[ωB97X-D3(BJ)] the reactant complex of the gas-phase protolysis Rh(EtCp)(cod) + HCl → Rh(cod)Cl + EtCpH, singlet; EtCpH: 1-ethylcyclopentadiene, cod: 1,5-cyclooctadiene: Rh-C distance (bond that the reaction breaks) = 2.19 Å, Rh-C Mayer bond order (bond that the reaction breaks) = 1.84, H-Cl distance (bond that the reaction breaks) = 1.30 Å, H-Cl Mayer bond order (bond that the reaction breaks) = 0.89, Rh-Cl distance (bond that the reaction forms) = 3.83 Å, Rh-Cl Mayer bond order (bond that the reaction forms) = 0.04
[ωB97X-D3(BJ)] the gas-phase protolysis Rh(CH2CHCHCH2)Cp + CH3C(O)OH → Rh(CH2CHCHCH2)(CH3C(O)O) + CpH: Rh-C distance (reacting bond in the first reactant) = 2.20 Å, Rh-C Mayer bond order (reacting bond in the first reactant) = 1.89, Hirshfeld charge on the Rh in the first reactant = 0.34 e, H-O distance (reacting bond in the second reactant) = 0.97 Å, H-O Mayer bond order (reacting bond in the second reactant) = 0.95
[ωB97X-D3(BJ)] product complex of the gas-phase protolysis Rh(CH2CHCHCH2)Cp + HI → Rh(CH2CHCHCH2)I + CpH, spin-zero state: Rh-C distance (bond that the reaction breaks) = 2.14 Å, Rh-C Mayer bond order (bond that the reaction breaks) = 2.21, H-I distance (bond that the reaction breaks) = 2.79 Å, H-I Mayer bond order (bond that the reaction breaks) = 0.00, Rh-I distance (bond that the reaction forms) = 2.67 Å, Rh-I Mayer bond order (bond that the reaction forms) = 0.77
[ωB97X-D3(BJ)] the transition state of the gas-phase protolysis Rh(CH2CHCH2)3 + CH3C(O)OH → Rh(CH2CHCH2)2(CH3C(O)O) + CH3CHCH2, singlet path: Rh-C distance (breaking bond) = 2.36 Å, Rh-C Mayer bond order (breaking bond) = 0.47, H-O distance (breaking bond) = 1.23 Å, H-O Mayer bond order (breaking bond) = 0.45, Rh-O distance (forming bond) = 2.18 Å, Rh-O Mayer bond order (forming bond) = 0.37